Calculated properties

PtCu3 [Pm-3m] was studied in DFT-PBE, where its modulus of rigidity equals 56 GPa and its Young's modulus equals 150 GPa. LiHfNS [R-3m] was studied in DFT-r2SCAN, where its modulus of rigidity equals 57.5 GPa and its Young's modulus equals 146 GPa. Within r2SCAN+rVV10, Na2CuBe3P3 [R3m] is found to have a modulus of rigidity of 41.7 GPa and a Young's modulus of 103 GPa. Within DFT-r2SCAN, YbBeGe [P4/nmm, No. 129] is found to have a modulus of rigidity of 49 GPa and a Young's modulus of 120 GPa. Within r2SCAN+rVV10, cadmium selenite [Pnma, No. 62] is found to have a modulus of rigidity of 33 GPa and a Young's modulus of 89 GPa. Within DFT-r2SCAN, ZnNiF4 [P21/c, No. 14] is found to have a modulus of rigidity of 55 GPa and a Young's modulus of 145 GPa. Within DFT-PBE, trigonal yttrium oxyfluoride is found to have a modulus of rigidity of 61 GPa and a Young's modulus of 159 GPa. Within DFT-r2SCAN, NaLiTe [P63/mmc, No. 194] (without spin polarization) is found to have a modulus of rigidity of 15 GPa and a Young's modulus of 37 GPa. Within DFT-r2SCAN, KLi3Te2 [P4/nmm, No. 129] is found to have a modulus of rigidity of 16 GPa and a Young's modulus of 39 GPa. orthorhombic lanthanum titanium trioxide was studied in DFT-r2SCAN, where its modulus of rigidity equals 74 GPa and its Young's modulus equals 194 GPa. Within r2SCAN+rVV10, Cs2Pt [Pnma] is found to have a modulus of rigidity of 7 GPa and a Young's modulus of 19 GPa. Within DFT-r2SCAN, molybdenum diphosphide [Cmc21, No. 36] is found to have a modulus of rigidity of 135 GPa and a Young's modulus of 325 GPa.